Calculated properties

[PBE] KSrCO₃F (P6̄m2), (0001) in-plane biaxial strain of -1%: strain energy = 1.477 meV/atom, average in-plane stress (tensile positive) = -1.143 GPa
[MACE-MPA-0 (machine-learned potential)] FePtNi₆ (Fm3̄m), (111) in-plane biaxial strain of -1%: strain energy = 3.333 meV/atom, average in-plane stress (tensile positive) = -4.655 GPa
[PET-OMAD-S (machine-learned potential)] hexagonal WO₃ (P6/mmm), uniaxial strain ε = +2% along [11̄00]: strain energy = 6.400 meV/atom, uniaxial normal stress (compression negative) = 6.811 GPa
[PBE] TlInBi₂F₈ (Cm), uniaxial strain ε = +1% along [100]: strain energy = 0.119 meV/atom, uniaxial normal stress (compression negative) = 0.334 GPa
[PBEsol] calcite-type GaBO₃, +3% biaxial strain parallel to (101̄0), zero out-of-plane strain: strain energy = 20.09 meV/atom, average in-plane stress (tensile positive) = 11.45 GPa
[r2SCAN] Al₂O₃ (R3m), (0001) in-plane biaxial strain of -0.75%: strain energy = 1.934 meV/atom, average in-plane stress (tensile positive) = -4.650 GPa
[MACE-MPA-0 (machine-learned potential)] LaScO₃ (C2/m), (100) in-plane biaxial strain of -1.5%: strain energy = 4.593 meV/atom, average in-plane stress (tensile positive) = -3.014 GPa
[PBE] InGaSe2 (I222), +2% biaxial strain in the (001) plane, other dimensions held: strain energy = 4.057 meV/atom, average in-plane stress (tensile positive) = 1.240 GPa
[SevenNet-0+D3(BJ) (machine-learned potential)] Sc₂S₃ (C2/m), uniaxial [010] strain of +1%, laterally clamped: strain energy = 0.732 meV/atom, uniaxial normal stress (compression negative) = 1.138 GPa
[r2SCAN] Ag₅In₄Sn (Cm), (010) in-plane biaxial strain of -2% (remark: doubtful): strain energy = 3.473 meV/atom
[PET-OMat-S (machine-learned potential)] CaH₂O₂, two-dimensional crystal, both in-plane lattice constants changed by +1.5%: strain energy = 1.903 meV/atom, average in-plane stress (tensile positive) = 0.864 N/m
[PBE] La₂SSe₂ (P6̄m2), (101̄0) in-plane biaxial strain of -1%: strain energy = 1.489 meV/atom, average in-plane stress (tensile positive) = -0.669 GPa
[PET-OMat-S (machine-learned potential)] SrIr2 (Fd-3m), -2.4% uniaxial strain along [111]: strain energy = 4.501 meV/atom, uniaxial normal stress (compression negative) = -3.102 GPa
[r2SCAN] Ge₃Si₃N₈ (Imm2), (001) in-plane biaxial strain of +1%: strain energy = 2.816 meV/atom, average in-plane stress (tensile positive) = 5.134 GPa
[MACE-MPA-0 (machine-learned potential)] PbSbAsO6 (P-31c), +1.2% biaxial strain in the (0001) plane: strain energy = 3.557 meV/atom, average in-plane stress (tensile positive) = 3.298 GPa
[MACE-MPA-0 (machine-learned potential)] SnSi₅ (I4̄m2), uniaxial strain ε = -2.4% along [100]: strain energy = 4.201 meV/atom, uniaxial normal stress (compression negative) = -2.446 GPa
[GFN1-xTB (tight binding)] Al₂PAs (Pmn2₁), (001) in-plane biaxial strain of +0.8%: strain energy = 1.243 meV/atom, average in-plane stress (tensile positive) = 1.147 GPa
[PET-OMat-S+D3(BJ) (machine-learned potential)] VCoSi (F-43m), +3% uniaxial strain along [001], other dimensions held: strain energy = 10.98 meV/atom, uniaxial normal stress (compression negative) = 9.028 GPa
[PBEsol] ScGaP2O8 (P-4), +2% biaxial strain in the (001) plane, other dimensions held: strain energy = 1.321 meV/atom, average in-plane stress (tensile positive) = 0.633 GPa
[SevenNet-0+D3(BJ) (machine-learned potential)] In₂O₂ClBr (Pmm2), [100]–[001] shear strain: +2.25%: strain energy = 0.371 meV/atom, shear stress = 0.250 GPa
[rigid-ion Morse (force field)] MgZn₃O₄ (P4̄m2), uniaxial strain ε = +4.5% along [110]: strain energy = 3.676 meV/atom, uniaxial normal stress (compression negative) = 2.520 GPa
[PBE] CaMg4Y (P-6m2), +1.6% biaxial strain in the (0001) plane, other dimensions held (remark: doubtful: it includes the strain energy of another functional's geometry): strain energy = -1.331 meV/atom
[GFN1-xTB (tight binding)] Zr₂SnPtSe₈, two-dimensional crystal, uniaxially strained by -0.8% along a shortest lattice vector: strain energy = 0.340 meV/atom, uniaxial membrane stress (negative in compression) = -0.311 N/m
[rigid-ion Morse (force field)] SnSi₃O₈ (Cmmm), uniaxial strain ε = +1.2% along [100]: strain energy = 1.391 meV/atom, uniaxial normal stress (compression negative) = 3.987 GPa